Computed values

Mo(CH3NCH2) adsorbed on Si-terminated t-MoSi2(112) was studied in rev-vdW-DF2, where its shortest Mo-Si distance (adsorbate Mo, surface Si) equals 2.47 Å, its nearest-neighbor distance from adsorbate Mo to surface Mo equals 3.18 Å, its shortest N-Si distance (adsorbate N, surface Si) equals 1.84 Å, its molybdenum–carbon bond length in the adsorbate equals 2.20 Å, its carbon–hydrogen bond length in the adsorbate equals 1.10 Å and its molybdenum–nitrogen bond length in the adsorbate equals 2.20 Å.